formula & space group & method & remark & result \\
\hline
Zn$_{2}$HfTiO$_{6}$ & R3 & GGA-PBEsol & - & elastic tensor component C$_{13}$ 135.9 GPa; elastic tensor component C$_{33}$ 273.7 GPa; elastic tensor component C$_{44}$ 74.76 GPa; Poisson's ratio (Voigt–Reuss–Hill average) 0.327; polycrystalline longitudinal sound velocity 6.580 km s⁻¹; transverse elastic wave velocity in the polycrystal 3.336 km s⁻¹ \\
PbGe$_{3}$Si$_{2}$N$_{8}$ & R$\bar{3}$m & GGA-PBEsol & - & elastic tensor component C$_{13}$ 99.05 GPa; elastic tensor component C$_{33}$ 477.1 GPa; elastic tensor component C$_{44}$ 147.1 GPa; Poisson's ratio (Voigt–Reuss–Hill average) 0.219; polycrystalline longitudinal sound velocity 7.973 km s⁻¹; transverse elastic wave velocity in the polycrystal 4.784 km s⁻¹ \\
GaB$_{2}$NP$_{2}$ & P3m1 & GGA-PBEsol & - & elastic tensor component C$_{13}$ 55.87 GPa; elastic tensor component C$_{33}$ 405.2 GPa; elastic tensor component C$_{44}$ 107.5 GPa; Poisson's ratio (Voigt–Reuss–Hill average) 0.188; empirically estimated Vickers hardness 19.90 GPa; polycrystalline longitudinal sound velocity 9.302 km s⁻¹ \\
LiLuS$_{2}$ & P$\bar{3}$m1 & GGA-PBEsol & - & elastic tensor component C$_{13}$ 10.42 GPa; elastic tensor component C$_{33}$ 100.6 GPa; elastic tensor component C$_{44}$ 20.02 GPa; Poisson's ratio (Voigt–Reuss–Hill average) 0.233; polycrystalline longitudinal sound velocity 4.213 km s⁻¹; transverse elastic wave velocity in the polycrystal 2.486 km s⁻¹ \\
MoRu$_{2}$Co & P4/mmm & GGA-PBEsol & - & elastic tensor component C$_{13}$ 247.3 GPa; elastic tensor component C$_{33}$ 449.0 GPa; elastic tensor component C$_{44}$ 219.9 GPa; isotropically averaged Drude plasma energy 6.147 eV; unscreened plasma energy in the basal plane 6.290 eV; free-carrier plasma energy in the c direction 5.850 eV \\
Mo$_{3}$S$_{5}$Se & P3m1 & GFN1-xTB (tight binding) & doubtful: it relaxed to a cell whose proportions differ from the given one's by over 8% & elastic tensor component C$_{13}$ 11.53 GPa; elastic tensor component C$_{33}$ 74.44 GPa; elastic tensor component C$_{44}$ 9.33 GPa; Poisson's ratio (Voigt–Reuss–Hill average) 0.281 \\
Sc$_{2}$SbTe & R$\bar{3}$m & HSE & - & elastic tensor component C$_{13}$ 49.87 GPa; elastic tensor component C$_{33}$ 104.0 GPa; elastic tensor component C$_{44}$ 55.45 GPa; Poisson's ratio (Voigt–Reuss–Hill average) 0.254; polycrystalline longitudinal sound velocity 4.699 km s⁻¹; transverse elastic wave velocity in the polycrystal 2.699 km s⁻¹ \\
Gd$_{2}$AsO$_{2}$ & I4/mmm & GGA-PBEsol & - & elastic tensor component C$_{13}$ 36.01 GPa; elastic tensor component C$_{33}$ 131.0 GPa; elastic tensor component C$_{44}$ 15.87 GPa; largest local magnetic moment (spin contribution) 6.829 μB; Poisson's ratio (Voigt–Reuss–Hill average) 0.316; polycrystalline longitudinal sound velocity 3.958 km s⁻¹ \\